Calculated properties

## tetragonal CrPtPd6 in P4/mmm, tetragonal, neutral missing Pd atom (v_{Pd}) (site 1 of 2), 32-atom simulation cell, with respect to the elemental phases
SevenNet-l3i5 (machine-learned potential) results
formation energy E_f: 1.32 eV

## monoclinic chromium tetraphosphide (CrP4) in C2/c, monoclinic, (001) face, 5.3 Å thick
PBEsol+DMFT results
calculated bandgap: 0.00 eV

## cubic Nb15Rh in Pm-3m, cubic
HSE06 hybrid DFT results
DOS within ~0.4 eV of E_F: 0.965 states/eV per atom

## rhombohedral tungsten diboride (WB2) in R-3m, rhombohedral, (11-20) face, 11.7 Å thick
HISS+SOC results
WF: 4.53 eV

## Ca2PtPd3Ga4 in P-4m2, neutral Ga-on-Pd antisite (4-fold site), 30-atom cell
DFT (PBEsol) results
DOS within ~0.4 eV of E_F: 0.474 states/eV per atom

## W2Al, (11-20) slab, roughly 13 Å in thickness, corresponding to a {110} face of the cubic parent
DFT-LDA results
DOS within ~0.2 eV of E_F: 0.654 states/eV per atom

## tetragonal Ti2IrGe2 in P4/mnc, tetragonal
PET-OMat-S (machine-learned potential) results
remark: without LO-TO splitting
highest phonon wavenumber at q = 0 (without LO–TO splitting): 320 1/cm

## ruthenium (Ru), substitutional Li (Li_{Ru}), 1/36 substitution
r2SCAN meta-GGA results
unit cell dimension a: 2.699 angstrom
cell length c: 4.268 angstrom
mean dopant–neighbour distance over the 12 closest atoms: 2.690 angstrom
relative variation of the volume per atom: -0.219 %